Computed values

* Pb3Hf2TiO9 [P4/mmm]: MACE-MPA-0 (machine-learned potential) lowest optical phonon frequency at Γ (imaginary shown as negative) -210.6 cm-1
* MgZnO₂ [P-4m2], (001) plane strained biaxially by +1.5%: GGA-PBE lowest optical phonon frequency at Γ (imaginary shown as negative) 188.6 cm-1, one-third of the trace of the high-frequency dielectric tensor 3.792
* C [Fd-3m], biaxially strained by +3% in the (001) plane, cell otherwise fixed: r2SCAN+D3(BJ)-ATM lowest optical phonon frequency at Γ (imaginary shown as negative) 1244 cm-1, one-third of the trace of the high-frequency dielectric tensor 5.890, mean long-wavelength refractive index 2.427, ne − no -0.070; vs experimental value: unstrained C (diamond, Fd-3m): electronic permittivity 5.7 (square of refractive index), refractive index 2.41 (red light); unstrained C (graphite, P63/mmc): size of the birefringence 0.5 (single crystal)
* NaLaTi2O6 [P4/mmm]: MACE-MPA-0 (machine-learned potential) lowest optical phonon frequency at Γ (imaginary shown as negative) -40.24 cm-1
* cubic K₃Sb, constrained to the K₃Bi lattice: GGA-PBEsol lowest optical phonon frequency at Γ (imaginary shown as negative) 52.17 cm-1
* SiGe [I-4m2], (001) plane strained biaxially by -0.8%: Tersoff (force field) lowest optical phonon frequency at Γ (imaginary shown as negative) 145.7 cm-1
* Co3Ru3Ni2 [Pmm2]: PET-OMat-S (machine-learned potential) lowest optical phonon frequency at Γ (imaginary shown as negative) 74.51 cm-1
* B5N2P3 [Imm2]: GGA-PBE lowest optical phonon frequency at Γ (imaginary shown as negative) 247.3 cm-1
* TaMoCo₆ [P4/mmm]: SevenNet-0 (machine-learned potential) lowest optical phonon frequency at Γ (imaginary shown as negative) 89.66 cm-1
* In4P2AsSb [Cm]: r2SCAN meta-GGA lowest optical phonon frequency at Γ (imaginary shown as negative) 40.48 cm-1
* NiCuAl₂ [P4/mmm], (001) plane strained biaxially by +4.5%: GGA-PBE lowest optical phonon frequency at Γ (imaginary shown as negative) 133.7 cm-1
* RbPbF₃ [Pm-3m], P = 2 GPa: PET-OMat-S (machine-learned potential) lowest optical phonon frequency at Γ (imaginary shown as negative) -75.44 cm-1
* MnBr₂ [P-3m1]: rev-vdW-DF2 (remark: not the ground state) lowest optical phonon frequency at Γ (imaginary shown as negative) 86.02 cm-1
* Fe2Pt3Pd3 [P-4m2]: EAM (force field) lowest optical phonon frequency at Γ (imaginary shown as negative) 88.25 cm-1
* Hg₅SSe₃Te [Imm2]: Stillinger-Weber (force field) lowest optical phonon frequency at Γ (imaginary shown as negative) 33.74 cm-1
* Li2SrSnS4 [I-42m], +2.4% uniaxial strain along [100]: GGA-PBEsol lowest optical phonon frequency at Γ (imaginary shown as negative) 92.42 cm-1, one-third of the trace of the high-frequency dielectric tensor 5.360, mean long-wavelength refractive index 2.315
* InGaAlSb₃ [Imm2], +4.5% [010]/[100] shear strain: PET-OMat-S (machine-learned potential) lowest optical phonon frequency at Γ (imaginary shown as negative) 43.18 cm-1
* L12-ordered NiPd₃: GGA-PBEsol lowest optical phonon frequency at Γ (imaginary shown as negative) 153.5 cm-1
* YScSi₂O₇ [C2], uniaxial [100] strain of +2%, laterally clamped: GGA-PBEsol lowest optical phonon frequency at Γ (imaginary shown as negative) 119.3 cm-1, one-third of the trace of the high-frequency dielectric tensor 3.465, mean long-wavelength refractive index 1.861
* Na₂HCl [R-3m]: PET-MAD-S 1.6 (machine-learned potential) lowest optical phonon frequency at Γ (imaginary shown as negative) 128.3 cm-1
* coesite (SiO₂), (001) plane strained biaxially by -1.5%: GGA-PBEsol lowest optical phonon frequency at Γ (imaginary shown as negative) 79.63 cm-1
* Rb₂NiTe₂ [Immm], uniaxial strain ε = -1% along [010]: MACE-MPA-0 (machine-learned potential) lowest optical phonon frequency at Γ (imaginary shown as negative) 44.76 cm-1
* WSiC2 [Cm]: SevenNet-0 (machine-learned potential) lowest optical phonon frequency at Γ (imaginary shown as negative) 73.53 cm-1
* BaSrTi2O6 [Amm2]: GGA-PBE lowest optical phonon frequency at Γ (imaginary shown as negative) -53.80 cm-1, one-third of the trace of the high-frequency dielectric tensor 5.754, mean long-wavelength refractive index 2.399; vs experimental value: Ba0.5Sr0.5TiO3 (alloy, Pm-3m): electronic permittivity 5.37 (298 K, square of refractive index, film deposited at 0% OMR, refractive index squared); Ba0.5Sr0.5TiO3 (alloy, perovskite, Pm-3m): refractive index 2.19 (film, at 850 nm, average over 800-900 nm, Swanepoel envelope)
* LiBiSe3 [R-3c]: GGA-PBEsol lowest optical phonon frequency at Γ (imaginary shown as negative) -86.66 cm-1
* NaBeSb [P6₃/mmc], (0001) plane strained biaxially by -1.6%: SevenNet-0+D3(BJ) (machine-learned potential) lowest optical phonon frequency at Γ (imaginary shown as negative) 38.52 cm-1
* B4 MgO, (10-10) plane strained biaxially by +1%: GGA-PBE lowest optical phonon frequency at Γ (imaginary shown as negative) 181.5 cm-1, one-third of the trace of the high-frequency dielectric tensor 2.990; vs experimental value: unstrained MgO (Fm-3m): electronic permittivity 2.95 (square of refractive index)
* Zr₂Si₃C₃Sn₂ [R3m]: PET-OMat-S (machine-learned potential) lowest optical phonon frequency at Γ (imaginary shown as negative) -56.59 cm-1
* In₂Ga₃Sb₃N₈ [Pm]: PET-OMAD-S (machine-learned potential) lowest optical phonon frequency at Γ (imaginary shown as negative) 60.36 cm-1
* romarchite (SnO), biaxially strained by +3.6% in the (001) plane, cell otherwise fixed: PBE+D3(BJ) lowest optical phonon frequency at Γ (imaginary shown as negative) 100.2 cm-1
* Ga₂TeSe [P-3m1], (0001) plane strained biaxially by +1.2%: PET-OMAD-S+D3(BJ) (machine-learned potential) lowest optical phonon frequency at Γ (imaginary shown as negative) 15.29 cm-1
* TaAs [I4₁md]: MACE-MPA-0 (machine-learned potential) lowest optical phonon frequency at Γ (imaginary shown as negative) 112.5 cm-1